Computed values

Q: What does TASK give for an O vacancy with 2 N in place of 2 O beside it near the interface of amorphous SiO2 on amorphous InGaZnO4 (model 2) (2.3 Å into the amorphous InGaZnO4 from interface 1) (remark: one site in one model; a nearby site is lower; a lower state of another sort isn't counted; the defect moves or rebonds away from this site; includes a wider rearrangement of the stack; an unsure charge correction; its depth differs with its charge; the same calculation in HSE06 missed its lab check)?
A: The Fermi level above the amorphous InGaZnO₄ VBM at which charge states +4 and 0 have equal formation energy is 1.39 eV.